compound & space group & theory & average distance from Pb to its 3 nearest neighbors [Å] \\
\hline
triclinic Sn5PbO8 & P-1, #2 & r²SCAN+rVV10 & 2.170 \\
triclinic Ba2SnPb3O6 & P1, #1 & r2SCAN & 2.223 \\